| crystal | space group | case | theory | remark | vacuum work function [eV] | lab value |
|---|---|---|---|---|---|---|
| NiSi2 | Fm-3m | (111) surface, 12.4 Å film | DFT-PBEsol | - | 4.61 | NiSi2 (Fm-3m): work function = 5.03 eV |
| W3Ag2 | Fmmm | (010) surface, 8.9 Å film | AM05 | - | 4.39 | - |
| Hg$_3$Li intermetallic | P6$_3$/mmc | (0001) face, film thickness 4.8 Å | DFT-PBE | - | 3.73 | - |
| HfTiSi2 | P21/m | (010) surface, 3.7 Å film | DFT-PBE | - | 4.23 | - |
| TaS$_2$ (tantalum sulfide) | - | freestanding sheet | DFT-PBEsol | - | 5.13 | - |
| Y$_2$Sc$_3$AlN$_6$ (yttrium scandium aluminum nitride) | C2/m | (010) face, film thickness 4.9 Å | DFT-PBE | - | 2.88 | - |
| Ni3Fe | I4/mmm | (100) surface, 7.0 Å film | DFT (r2SCAN) | - | 4.70 | - |
| Fe$_3$MnPtNi intermetallic | P4mm | (110) face, film thickness 5.4 Å | DFT-PBEsol | - | 4.78 | - |
| NbAl intermetallic | P$\bar{6}$m2 | (11$\bar{2}$0) face, film thickness 10.3 Å | DFT-PBE | - | 3.82 | - |
| Fe2SeTe | P-6m2 | (11-20) surface, 8.0 Å film | DFT-PBE | - | 4.96 | - |
| C | - | sheet | DFT-PBE | - | 4.24 | - |
| GaAl5As6 | C2/m | (100) surface, 13.4 Å film | DFT (LDA) | - | 4.86 | - |
| Tl3InGa2C3 | P-62m | (10-10) surface, 10.7 Å film | DFT-PBEsol | - | 3.67 | - |
| NiAs-type VP | P6$_3$/mmc | (11$\bar{2}$0) face, film thickness 11.0 Å | DFT-PBE | - | 4.49 | - |
| Na$_2$Li$_4$InSb (sodium lithium indium antimonide) | R$\bar{3}$m | (10$\bar{1}$0) face, film thickness 4.2 Å | DFT-PBE | - | 2.04 | - |
| Au$_3$AgIn intermetallic | P3m1 | (11$\bar{2}$0) face, film thickness 4.6 Å | DFT (r2SCAN) | - | 4.73 | - |
| SrCo2As2 | I4/mmm | (101) surface, 11.1 Å film | DFT-PBE | - | 4.23 | - |
| TaWMo$_2$ intermetallic | Cmm2 | (010) face, film thickness 4.6 Å | DFT (r2SCAN) | - | 4.59 | - |
| rock-salt HfC | - | (110) face, film thickness 14.5 Å | DFT (LDA) | - | 3.94 | HfC (Fm-3m): work function = 3.4 eV |
| Sr2MnO4 | I4/mmm | (001) surface, 12.5 Å film | AM05 | not the ground state; doubtful | 2.73 | - |
| PbSnSe$_2$Te | R3m | freestanding sheet, 2 layers thick | optB86b-vdW | doubtful | 5.96 | - |
| D022 NbPd3 | I4/mmm | (100) surface, 7.9 Å film | DFT-PBEsol | - | 4.56 | - |
| NiB (nickel boride) | Cmcm | (001) face, film thickness 10.4 Å | DFT (r2SCAN) | - | 5.26 | - |
| orthorhombic RuB$_2$ | - | (100) face, film thickness 7.1 Å | rVV10 | - | 5.08 | - |
| TaNbC (tantalum niobium carbide) | P3m1 | (11$\bar{2}$0) face, film thickness 4.7 Å | DFT-PBE | - | 3.58 | - |
| TiSi$_2$ (titanium silicide) | Immm | (010) face, film thickness 15.4 Å | RPBE | - | 4.20 | TiSi2 (Fddd): work function = 3.95 eV |
| TaMoN$_2$ (tantalum molybdenum nitride) | - | (10$\bar{1}$0) thin film, ~7 Å thick | PW91 | - | 4.41 | - |
| Sc$_3$Al intermetallic | - | (111) thin film, roughly 10 Å in thickness, outermost Sc sites occupied by Ni | DFT-PBE | - | 4.34 | - |
| Li$_4$BaN$_2$ (lithium barium nitride) | I4$_1$/amd | (110) face, film thickness 5.5 Å | PBE+D4 | - | 2.03 | - |
| ZrP$_2$ (zirconium phosphide) | Pnma | (010) face, film thickness 7.0 Å | DFT-PBEsol | - | 4.48 | - |
| Li$_2$IrGa intermetallic | F$\bar{4}$3m | (110) face, film thickness 10.5 Å | DFT (r2SCAN) | - | 3.86 | - |
| CoNiGe$_2$ (cobalt nickel germanide) | Pmn2$_1$ | (010) face, film thickness 16.0 Å | DFT (LDA) | - | 4.66 | - |